Simulation summary

1. bare Cu(111) surface, Mo(C6H6)2 adsorbed, in-plane cell area 0.88 nm²: r2SCAN+rVV10 change in surface dipole moment per simulation cell upon adsorption (positive when its positive end faces outward) 1.02 e Å, work function change ΔΦ on adsorption -2.09 eV, ΔE<sub>ZPE</sub> of adsorption 0.00 eV, entropy of adsorption in the harmonic approximation at 250 °C and 1 bar -154 J/(mol K)
2. bare W(110), reaction Hf(MeCp)2Me2 → Hf(MeCp)Me2* + MeCp* (Hf(MeCp)2Me2 = dimethylbis(methylcyclopentadienyl)hafnium) at a full inhibitor layer of acetic acid (bound by AcOH → C2H3O2* + ½ H2; 7.4 per nm²), 1.48 nm² cell, gas at 10 Pa: transition-state theory on optB88-vdW//r2SCAN+rVV10 (remark: not checked against measurements; a surface atom is drawn up, over an unknown barrier; from a constrained structure, not a true saddle; its electronic state is in doubt; the inhibitors move aside, over an unknown barrier; with estimated vibrations) log10(k/s⁻¹) from the adsorbed state at 250 °C -75.5
3. a-HfO<sub>2</sub> with an OH site density of 6.7 sites/nm², reaction C4H11O3Si* + H* → Si(nBu)(OH)3 at a full inhibitor layer of butyltrihydroxysilane (bound by Si(nBu)(OH)3 + OH* → SiC4H11O3* + H2O; 4.2 per nm²), in-plane cell area 1.19 nm²: transition-state theory on r2SCAN+rVV10 (remark: this method missed its lab check on layers' densities and losses; one patch of a glass that a learned potential made; the reference surface relaxed to a lower form) Arrhenius activation energy for the forward reaction (250 °C) 0.72 eV, log10 of the forward Arrhenius prefactor in s⁻¹ at 250 °C 13.2, log10 of the forward rate constant in s⁻¹ at 250 °C 6.3, log10 k<sub>r</sub> (reverse reaction, k<sub>r</sub> in s⁻¹) at 250 °C 8.7, Arrhenius activation energy for desorption of the gaseous product at 250 °C 2.18 eV, log10 of the prefactor of desorption of the gaseous product in s⁻¹ at 250 °C 21.4
4. amorphous SiO2 with 4.1 OH per nm², trihydrido(trimethylamine)aluminium adsorbed on a full inhibitor layer of (dimethylamino)trimethylsilane (bound by SiMe3(NMe2) + H* → SiC3H9* + C2H7N; 2.8 per nm²), 1.45 nm² cell: transition-state theory on r2SCAN+rVV10 (remark: not checked against measurements; one patch of a glass that a learned potential made; the slab has a lower form; with estimated vibrations) log10 of the rate constant for non-dissociative desorption in s⁻¹ at 150 °C 12.6
5. clean (100) surface of TiN, reaction C8H17S* + H2 → OctSH + H* at a full inhibitor layer of 1-octanethiol (bound by OctSH → C8H17S* + ½ H2; 5.6 per nm²), in-plane cell area 1.78 nm²: rev-vdW-DF2//r2SCAN+rVV10 (remark: r2SCAN+rVV10 missed its lab check on layers' densities and losses) reaction energy before product desorption, relative to the separated reactants 1.01 eV, reaction energy including product desorption, relative to the separated reactants 2.30 eV, reaction energy including product desorption, relative to the separated reactants, with the surface annealed 2.03 eV, by-product desorption energy 1.28 eV
6. bare Ru(0001) surface, reaction [C11H26NSi]* + HfCp(NMe2)3 → NMe2* + [C11H26NSi]Hf(C5H5)(NMe2)2* (HfCp(NMe2)3 = (cyclopentadienyl)tris(dimethylamido)hafnium) at a full inhibitor layer of (dimethylamino)dimethyl(octyl)silane (bound by SiMe2(nOct)(NMe2) → SiC12H28N* + ½ H2; 1.9 per nm²), less one molecule per cell,, 1.57 nm² slab cell, gas phase at 10 Pa: transition-state theory on optB88-vdW//r2SCAN+rVV10 (remark: not checked against measurements; from a constrained structure, not a true saddle; the reference layer relaxed to a lower form; with estimated vibrations) log10(k/s⁻¹) from the adsorbed state at 250 °C -22.9
7. hydroxylated (0001) surface of wurtzite ZnO with 5.6 bridging OH groups per nm², reaction MoCl5 → MoCl4* + Cl* at a full inhibitor layer of aniline (bound by aniline + OH* → C6H6N* + H2O; 4.9 per nm²), in-plane cell area 1.44 nm²: HSE06-D3(BJ)//r2SCAN+rVV10 (remark: not checked against measurements; a structure isn't fully relaxed; from a constrained structure, not a true saddle; the polar slab has an unscreened field) transition-state energy relative to the separated reactants 6.38 eV, transition-state energy difference between the inhibited and uninhibited surfaces (inhibited − uninhibited, each at its best site) 11.08 eV
8. bare Mo(110) surface, MoCl5 adsorbed on a full inhibitor layer of octylphosphonic acid (bound by OctPO3H2 → PC8H18O3* + ½ H2; 5.9 per nm²), 1.54 nm² slab cell, gas phase at 10 Pa: transition-state theory on optB88-vdW//r2SCAN+rVV10 (remark: not checked against measurements; the adsorbed precursor is ionized, so this holds only at about one per cell; with estimated vibrations) log10(θ) at adsorption-desorption equilibrium for the intact molecule, 400 °C, reactions ignored -4.5
9. β-Si<sub>3</sub>N<sub>4</sub>(0001) with Si-H and NH surface densities of 6.0 and 6.0 nm⁻², reaction Si-H* + MoCl5 → Si-Cl* + MoHCl4, in-plane cell area 1.50 nm²: HSE06-D3(BJ)//r2SCAN+rVV10 (remark: not checked against measurements) reaction energy before product desorption, relative to the separated reactants -1.16 eV, reaction energy including product desorption, relative to the separated reactants -0.51 eV, by-product desorption energy 0.65 eV
10. AlN(0001), with NH2 on three in four of the top Al atoms and NH3 on the rest, carrying the product of N-H* + Mo(NMe2)4 → N-Mo(NMe2)3* + HNMe2, reaction Mo(NMe2)3* + H2 → MoH(NMe2)2* + HNMe2, 1.00 nm² cell: r2SCAN+rVV10 (remark: the polar slab has an unscreened field; the precursor's own reaction is doubtful; the reference surface relaxed to a lower form) H–N separation at the saddle point for the bond that forms 1.47 Å, Mo–H separation at the saddle point for the bond that forms 1.88 Å, interatomic H–H distance at the TS for a bond that breaks 0.91 Å, d<sub>TS</sub>(Mo–N) of the bond cleaved in the reaction 2.30 Å, minimum possible magnitude of the transition state's imaginary frequency 670 cm⁻¹, ΔE<sub>ZPE</sub> of the transition state with respect to the isolated reactants 0.15 eV
11. amorphous MoO3 with 4.1 OH per nm² (a model of molybdenum's native oxide), reaction O-[C4H12NSi]* + HfCl4 → O-HfCl3* + [C4H12NSi]Cl at a full inhibitor layer of bis(dimethylamino)dimethylsilane (bound by SiMe2(NMe2)2 + H* → SiC4H12N* + C2H7N; 2.0 per nm²), less one molecule per cell,, 1.46 nm² cell, gas at 10 Pa: transition-state theory on r2SCAN+rVV10 (remark: not checked against measurements; a surface atom is drawn up, over an unknown barrier; from a constrained structure, not a true saddle; one patch of a glass that a learned potential made; the reference layer relaxed to a lower form; with estimated vibrations) log10(r<sub>net</sub> / s⁻¹) per site at 150 °C, competing reactions neglected -8.7, log10(r<sub>net</sub> / s⁻¹) per site at 250 °C, competing reactions neglected -6.6, log10(r<sub>net</sub> / s⁻¹) per site at 350 °C, competing reactions neglected -5.7
12. Si(100)-(2×1), with one H on each dimer atom, carrying the product of Si-H* + Ru(C6H6)(chd) → Si-Ru(C6H6)(chd·H)*, reaction Ru(C6H6)(chd·H)* + H2 → RuH(C6H6)* + chd·H2, 1.18 nm² cell: r2SCAN+rVV10 newly formed Ru-H bond length in the product 1.60 Å
13. a-Al<sub>2</sub>O<sub>3</sub> with 7.2 F/nm², reaction [C6H7N]* + HfCl4 → [C6H7N]·HfCl4 at a full inhibitor layer of aniline (bound by aniline → aniline*; 0.9 per nm²), 1.11 nm² slab cell, gas phase at 10 Pa: transition-state theory on HSE06-D3(BJ)//r2SCAN+rVV10 (remark: not checked against measurements; no saddle was found; one patch of a glass that a learned potential made; the products lie above the transition state; the slab has a lower form; with estimated vibrations) log10(r<sub>net</sub> / s⁻¹) per site at 150 °C, competing reactions neglected -11.9, log10(r<sub>net</sub> / s⁻¹) per site at 250 °C, competing reactions neglected -6.4, log10(r<sub>net</sub> / s⁻¹) per site at 350 °C, competing reactions neglected -4.4